Computed values

- Y2GaSb [Cmcm, no. 63]: r2SCAN+rVV10 Re(ε) at 633 nm 8.1, absorptive part ε_2 of the complex permittivity for 633 nm light 14
- SrCaPtAg [F-43m, no. 216]: r²SCAN Re(ε) at 633 nm -6.9, absorptive part ε_2 of the complex permittivity for 633 nm light 16
- HfIn3 [I4/mmm, no. 139]: r²SCAN Re(ε) at 633 nm 19, absorptive part ε_2 of the complex permittivity for 633 nm light 42
- HfPd6Cu2 [C2/m, no. 12]: r²SCAN Re(ε) at 633 nm -6.1, absorptive part ε_2 of the complex permittivity for 633 nm light 24
- CaRh2Sn2 [I4/mmm, no. 139]: r²SCAN Re(ε) at 633 nm -0.68, absorptive part ε_2 of the complex permittivity for 633 nm light 14
- MgIn(BO3)2 [R-3, no. 148]: r²SCAN Re(ε) at 633 nm 2.0, absorptive part ε_2 of the complex permittivity for 633 nm light 1.2
- Ti2PdC [Cmcm, no. 63]: r²SCAN Re(ε) at 633 nm 1.3, absorptive part ε_2 of the complex permittivity for 633 nm light 22
- Nb6PdAu [Cmmm, no. 65]: r²SCAN Re(ε) at 633 nm -18, absorptive part ε_2 of the complex permittivity for 633 nm light 31
- Sc3C2F [Immm, no. 71]: r²SCAN Re(ε) at 633 nm 7.8, absorptive part ε_2 of the complex permittivity for 633 nm light 8.5
- NbPd2Zn [P4/mmm, no. 123]: r²SCAN Re(ε) at 633 nm -5.9, absorptive part ε_2 of the complex permittivity for 633 nm light 21
- Y2ScNiCu2Al3 [Amm2]: r²SCAN Re(ε) at 633 nm -0.31, absorptive part ε_2 of the complex permittivity for 633 nm light 20
- Mg2RhIn3 [P6_3/mmc, no. 194]: r²SCAN Re(ε) at 633 nm -3.7, absorptive part ε_2 of the complex permittivity for 633 nm light 24
- Sr2C2I [P-1, no. 2]: r2SCAN+rVV10 Re(ε) at 633 nm 2.0, absorptive part ε_2 of the complex permittivity for 633 nm light 3.5
- Pd3AuTe6 [R3]: r2SCAN+rVV10 Re(ε) at 633 nm -6.3, absorptive part ε_2 of the complex permittivity for 633 nm light 21
- Pd6Au2In [C2/m, no. 12]: r²SCAN Re(ε) at 633 nm -9.8, absorptive part ε_2 of the complex permittivity for 633 nm light 19
- Sc2CuZn2 [C2/m, no. 12]: r²SCAN Re(ε) at 633 nm -7.3, absorptive part ε_2 of the complex permittivity for 633 nm light 12
- CaLa2P2 [P4/mbm]: r2SCAN+rVV10 Re(ε) at 633 nm 7.0, absorptive part ε_2 of the complex permittivity for 633 nm light 8.6
- ordered RuTe1.5Se0.5 [Pm, no. 6]: r2SCAN+rVV10 Re(ε) at 633 nm 7.8, absorptive part ε_2 of the complex permittivity for 633 nm light 19
- Li2CdPb [Fm-3m, no. 225]: r²SCAN Re(ε) at 633 nm -30, absorptive part ε_2 of the complex permittivity for 633 nm light 29
- MoCr2 [Fd-3m, no. 227]: r²SCAN Re(ε) at 633 nm 5.1, absorptive part ε_2 of the complex permittivity for 633 nm light 44
- Ac4B4Br5 [C2/m, no. 12]: r2SCAN+rVV10 Re(ε) at 633 nm 7.1, absorptive part ε_2 of the complex permittivity for 633 nm light 3.0
- TiRuGa [I4mm, no. 107]: r²SCAN Re(ε) at 633 nm 15, absorptive part ε_2 of the complex permittivity for 633 nm light 19
- SrScAu2 [Fm-3m, no. 225]: r²SCAN Re(ε) at 633 nm -4.1, absorptive part ε_2 of the complex permittivity for 633 nm light 10
- YIrGe [P-62m, no. 189]: r²SCAN Re(ε) at 633 nm 1.9, absorptive part ε_2 of the complex permittivity for 633 nm light 12
- Rb4Ag3Cl10 [I4/mmm, no. 139]: r2SCAN+rVV10 Re(ε) at 633 nm -0.17, absorptive part ε_2 of the complex permittivity for 633 nm light 0.98
- Ba3AgO [C2/m]: r2SCAN+rVV10 Re(ε) at 633 nm -3.0, absorptive part ε_2 of the complex permittivity for 633 nm light 6.0
- Rh2Zn2B [P4/mbm, no. 127]: r²SCAN Re(ε) at 633 nm 11, absorptive part ε_2 of the complex permittivity for 633 nm light 11
- Pd5AlSn [P4/mmm, no. 123]: r²SCAN Re(ε) at 633 nm -12, absorptive part ε_2 of the complex permittivity for 633 nm light 27
- BaPt2In2 [C2/c, no. 15]: r²SCAN Re(ε) at 633 nm -6.7, absorptive part ε_2 of the complex permittivity for 633 nm light 13
- ZnSe [Fm-3m]: r²SCAN Re(ε) at 633 nm 12, absorptive part ε_2 of the complex permittivity for 633 nm light 0.09
- Nb4GaGe [P4/mcc, no. 124]: r²SCAN Re(ε) at 633 nm 2.3, absorptive part ε_2 of the complex permittivity for 633 nm light 24
- Pd14SnSb [P4/mmm]: r²SCAN Re(ε) at 633 nm -9.2, absorptive part ε_2 of the complex permittivity for 633 nm light 18